Simulation summary

[TM] VInO3 (R3c): magnetization M = 0.40 μ_B/atom
[BEEF-vdW] (100)-oriented tetragonal Ti2NbCN2 surface (I4mm), thickness t = 9.1 Å (remark: doubtful: it includes the strain energy of another functional's geometry): E_surf = 2.83 J/m^2